[HSE] Si, substitutional Sn neighboring a lattice vacancy (SnSi–VSi), lowest-energy configuration for each charge state: minimum eigenvalue of the elastic dipole tensor P(q = +1), electron chemical potential at the VBM (positive for a defect that expands the host) = -16.0 eV, median eigenvalue of Pij for q = +1 and EF = Ev (positive = lattice expansion) = -3.9 eV, largest eigenvalue of the defect force-dipole tensor at charge +1, with the Fermi level at the valence band edge (positive when the defect expands the lattice) = 1.3 eV
[r²SCAN] 3C-SiC [F-43m], C monovacancy neighboring a Si monovacancy (VC–VSi), lowest-energy configuration for each charge state (remark: not checked against measurements): P_min (q = 0), lowest principal value of the elastic dipole tensor Pij (P > 0 for expansion) = -5.0 eV, intermediate eigenvalue of the elastic dipole tensor in charge state 0 (positive for lattice expansion) = -5.0 eV, P1 in the 0 charge state (elastic dipole principal values ordered P1 ≥ P2 ≥ P3, positive for dilatation of the crystal) = 5.2 eV